Calculated properties

According to r²SCAN, an N-decorated As vacancy near the Al<sub>2</sub>O<sub>3</sub> interface on the As-terminated In<sub>0.5</sub>Ga<sub>0.5</sub>As(001) surface (1.1 Å below the upper Al<sub>2</sub>O<sub>3</sub>/As-terminated In<sub>0.5</sub>Ga<sub>0.5</sub>As(001) interface (interface 1), in the In<sub>0.5</sub>Ga<sub>0.5</sub>As) (remark: one site in one model; not checked against measurements) has a passivation reaction energy E<sub>r</sub> (products minus reactants) using N<sub>2</sub> molecules as the reference, with the Fermi level halfway between the In<sub>0.5</sub>Ga<sub>0.5</sub>As band edges of -0.47 eV and a ΔE<sub>pass</sub> for NH<sub>3</sub> → 3/2 H<sub>2</sub> passivation (exothermic < 0), E<sub>F</sub> at midgap of In<sub>0.5</sub>Ga<sub>0.5</sub>As of 0.52 eV.

At the r²SCAN level, Ti<sub>5</sub>Si<sub>3</sub> [P6<sub>3</sub>/mcm] (structure type Mn<sub>5</sub>Si<sub>3</sub>, tensile axis ∥ [2-1-10], other σ<sub>ij</sub> = 0) (remark: run without spin, though a magnetic state lies lower at the highest stress) shows a true stress at 1% elongation of 2.44 GPa, a true stress at 2.5% elongation of 5.94 GPa, a true stress at 5% elongation of 11.3 GPa, a true stress at 7.5% elongation of 15.9 GPa, a true stress at 10% elongation of 20.0 GPa and a true stress at 12.5% elongation of 23.2 GPa.

According to r²SCAN, the point defect Ru<sub>Ga</sub> in zincblende GaAs (ground-state configuration in each charge state) (remark: the spin is unsure) has a (−1/0) thermodynamic transition level above the valence band edge of 0.94 eV, a dε(0/-1)/dP, referenced to the VBM of 10 meV/GPa and a pressure derivative of the (0/-1) level depth below the conduction-band minimum of 100 meV/GPa.

At the GGA-PBEsol level, Fe [Im-3m] (under (110)[001] shear, all other stress components relaxed) shows a relative volume change at 21% shear strain of 3.5 %.

According to a mean-field microkinetic model on r2SCAN+rVV10//rev-vdW-DF2 (worse than guessing on published processes), thermal ALD of TiN on N/Ti-terminated TiN(100) from TiCpCl3, then NH3, then H2 (doses: 10 Pa for 2 s then 100 Pa for 10 s then 100 Pa for 10 s, with 5 s purges) (remark: this model missed its lab check; the model lacks some of a nitride's states, so a lack of growth may be false; the model has no sink for the precursor's carbon, so any that stays limits growth; no growth of TiN; that may be false, as this functional puts deposition too far uphill) has a net N gain per ALD cycle at a substrate temperature of 100 °C of 0.00 atoms/nm², a net Ti gain per ALD cycle at a substrate temperature of 100 °C of 0.00 atoms/nm², a net N gain per ALD cycle at a substrate temperature of 200 °C of 0.00 atoms/nm², a net Ti gain per ALD cycle at a substrate temperature of 200 °C of 0.00 atoms/nm², a net N gain per ALD cycle at a substrate temperature of 300 °C of 0.00 atoms/nm² and a net Ti gain per ALD cycle at a substrate temperature of 300 °C of 0.00 atoms/nm².

At the HSE06 on r2SCAN geometries level, a Ga atom (bonded to 5 O; to 6 O without the defect; 3.11 Å from the defect) at interstitial H (charge -1; as H on metal; nearest metals Zn at 1.7 Å, Ga at 1.7 Å, Zn at 2.5 Å, Ga at 2.9 Å and Ga at 3.1 Å) in amorphous Ga-Zn oxide (Ga:Zn = 5:1) (remark: such values missed their lab check; a learned potential made the glass; usually not the lowest form at this charge) shows a NQCC C_Q for Ga-71 of 29.9 MHz.

According to HSE, the (N<sub>O</sub>–Y<sub>Hf</sub>) defect complex in HfZrO<sub>4</sub> [Pc] (polar orthorhombic phase, Hf and Zr in alternate (001) planes, charge +3, spin 1/2, on the O site with 2 Hf and 1 Zr at a mean 2.11 Å, about C1 symmetry, nucleus: O with 2 Zr at 2.13 to 2.25 Å and 2 Hf at 2.13 to 2.34 Å, 2.53 Å from the atom with the most spin) has an atomic p spin population ρ<sub>p</sub> (PAW sphere) of 0.014 electrons.

According to GGA-PBEsol, the band of the antisymmetric Si-Cl stretch of Cl bonded to Si (one mode per cell) at the reacting site after the step SiHCl3(g) → SiHCl2* + Cl* (at two neighbouring top atoms (bare Si and bare Si)) on otherwise H-covered Si(111) (1.2 nm² cell) (remark: the product may have lower forms) has a harmonic frequency of 555 cm^-1.

According to PBEsol on r2SCAN+rVV10 geometries, a zero-bias MIM junction of FE HfO<sub>2</sub>(111) (Pca2_1) with Ru(0001) on both sides (6 cation planes thick, hcp Ru strained to fit the film, abrupt single-domain model, polarization counted from cubic fluorite, with 1 O removed for each outermost cation at its top interface, polarized away from the top interface) (remark: the same calculation in HSE06 missed its lab check) has a φ<sub>Bn</sub> at the interface where P points from the electrode into the film of 1.62 eV, a Φ<sub>n</sub> (P pointing toward the interface) of 2.00 eV, a hole barrier height for polarization directed away from the interface of 2.76 eV and a hole barrier height for polarization directed toward the interface of 2.37 eV.

At the LDA level, (Li, P)-codoped w-AlN with Li on 8.33% and P on 8.33% of cation sites (stress-free, single Al<sub>40</sub>Li<sub>4</sub>P<sub>4</sub>N<sub>48</sub> special quasirandom structure, lowest-barrier path found without constraints for polarization reversal in 48 formula units) (remark: not checked against measurements) shows a polarization switching barrier of 63.5 meV per formula unit.

According to PBEsol on HSE06 geometries, interstitial Ag in monoclinic HfO2 [P21/c] (charge 0, spin 1/2, about C1 symmetry, nucleus: Hf with 7 O at 2.03 to 2.30 Å, 4.36 Å from the atom with the most spin) (remark: this charge is never the stable one) has a Voronoi atomic spin population ρ of 0.020 electrons.

According to r²SCAN, brittle cleavage parallel to the (100) crystallographic plane of BN [F-43m] (interlayer spacing 0.90 Å at the cut, B termination on one face and N on the other) (remark: not checked against measurements) has a maximum traction under rigid separation of 187.9 GPa and a critical opening δ<sub>c</sub> at peak cohesive stress of 0.55 Å.

According to HSE06-D3(BJ)//r2SCAN+rVV10 with a ωB97M-V cluster correction, the reaction Cl* + H* → HCl(g) (recombinative desorption) at the two atoms of one dimer (Ge-Cl and Sn-H) on Cl/Ge(001)-(2×1), Cl-covered everywhere but the reaction site (surface supercell of 2.56 nm²) (remark: not checked against measurements) has a net reaction energy to the desorbed, separated products of 1.58 eV, a reaction energy to the adsorbed products, before desorption of 0.86 eV and a product desorption energy of 0.73 eV.

At the DD-PBE0 on HSE06 geometries level, Cd on Si's site in alpha-quartz SiO2 [P3221] (charge +1, spin 3/2, about C1 symmetry, nucleus: O with 1 Si at 1.59 Å and 1 Cd at 2.02 Å, 2.58 Å from the atom with the most spin) (remark: a lower, rearranged state exists) shows an isotropic ¹⁷O hyperfine constant A<sub>iso</sub> of -12.6 MHz, a ¹⁷O dipolar hyperfine coupling T (A∥ = a<sub>iso</sub> + 2T) of -2.41 MHz, a ¹⁷O quadrupole coupling constant of 3.72 MHz and a Voronoi atomic spin population ρ of 0.044 electrons.

According to ωB97M-V/SMD//B3LYP-D4 with no outer waters, [Fe(C<sub>3</sub>H<sub>2</sub>O<sub>4</sub>)<sub>3</sub>]3- in aqueous media (octahedral, sextet, ligand bound by 6 carboxyl O; ligand, in any protonation state: malonate) has a lowest iron–carboxyl oxygen Wiberg bond order of 0.27 and a Fe–O(ligand carboxyl) Wiberg bond order (max.) of 0.28.

At the rev-vdW-DF2 + harmonic transition-state theory level, inward diffusive transport of F at the mixed Co–Si termination of CoSi<sub>2</sub>(110) (9.9 fluorine adatoms per square nanometer (8 per cell), all left on the surface but the most weakly bound, which moves from its best buried site no deeper than 2.15 Å to its best site 2.15 to 4.3 Å deep) (remark: not checked against measurements; the shallow and deep sites lie at nearly one depth; the layer reconstructs the surface, and other reconstructions may be lower) shows a decimal logarithm of the rate constant k in reciprocal seconds at 200 °C of 7.0, a decimal logarithm of the rate constant k in reciprocal seconds at 300 °C of 8.0 and a decimal logarithm of the rate constant k in reciprocal seconds at 400 °C of 8.7.

According to HSE, the point defect S<sub>C</sub> in diamond (C) (total magnetization (μB): 0 for q = 0, 1 for q = -1) has a mass-weighted lattice relaxation ΔQ between the 0 and -1 charge states of 0.60 amu^½ Å and a maximum ionic displacement between the 0 and -1 charge states of 0.08 Å.

According to DD-r2SCAN, Cr on Ti's site in rutile TiO2 [P42/mnm] (net spin 0 μB at charge +2 and 1 μB at charge +1) (remark: depends on the cell's size) has a mass-weighted lattice relaxation ΔQ between the +2 and +1 charge states of 3.37 amu^½ Å and a maximum ionic displacement between the +2 and +1 charge states of 0.19 Å.

At the r2SCAN+rVV10 level, initially bare Rh(111), after adsorbing 1.3 N per nm² (0.75 nm² cell) (remark: from a provisional projection; its electronic state is in doubt; r2SCAN+rVV10's magnetism here may be an artefact) shows a mean N-Rh ICOHP (added N bonded to 3 Rh, in an hcp hollow) of -5.04 eV and a mean N-Rh bond order ICOBI (added N bonded to 3 Rh, in an hcp hollow) of 0.77.

According to r2SCAN+rVV10 on rev-vdW-DF2 geometries, an ordered monolayer of the amine C12H27N (R-NH2 → RNH2*, R = dodecyl) on pristine Ta-terminated θ-TaN (0001) surface (2-molecule cell, 5.38 molecules/nm²) (remark: this kind of calculation missed its lab check; such changes were mostly too negative) has a WF shift vs. uncoated substrate of -3.32 eV.

At the GGA-PBEsol level, yttrium and niobium co-doped HfO<sub>2</sub>, antipolar orthorhombic phase (Pbca), at 6.25% and 6.25% of cation sites, respectively (ε<sub>xx</sub> = ε<sub>yy</sub> = +2% referred to the polar phase's (001) plane, this phase's own lowest-energy orientation, one SQS realization, Hf<sub>28</sub>Y<sub>2</sub>Nb<sub>2</sub>O<sub>64</sub>) (remark: not checked against measurements) shows a ΔE vs. polar Pca21 film of -19.7 meV per formula unit.

According to HSE, the H-decorated V_O near the interface between the (001) face of monoclinic HfO<sub>2</sub> and amorphous SiO<sub>2</sub> (0.5 Å from interface 2, on the monoclinic HfO<sub>2</sub> side) (remark: one site in one model; a metastable level; this method missed its lab check) has a defect level (+1/0) measured from the valence band edge of monoclinic HfO<sub>2</sub> of 4.61 eV and a defect level (0/-1) measured from the valence band edge of monoclinic HfO<sub>2</sub> of 3.91 eV.

At the PBEsol ΔSCF on r2SCAN geometries level, an N atom (bonded to 4 Ti at 1.91 to 2.35 Å and 1 La at 2.35 Å; bonded to the added La; 0.3 Å into the electrode from the electrode's outer plane) at La on Ti's site (0.6 Å outside the electrode's outer plane) in a stack of monoclinic ZrO2(010) between TiN(001) electrodes with 5.5 more O per nm² (remark: atoms' shifts narrowly missed their lab check; one small model of the interface) shows a N 1s XPS peak position in binding energy (E<sub>F</sub> = 0, calibrated to one measured peak) of 396.12 eV, a N 1s BE shift vs. the mean BE inside the defect-free electrode of -1.28 eV, a N 1s binding energy shift due to initial-state effects, relative to the line averaged over the electrode interior before the defect is introduced of -1.28 eV and a screening contribution to the N 1s binding-energy shift, referenced to the average inside the electrode of the defect-free stack of 0.00 eV.

At the r2SCAN+rVV10 level, zinc blende Al0.75Sc0.25N with As on 2.08% of the anion sites (stress-free, one quasi-random Al36Sc12N47As cell) (remark: not checked against measurements) shows a lattice constant a of 4.514 Å.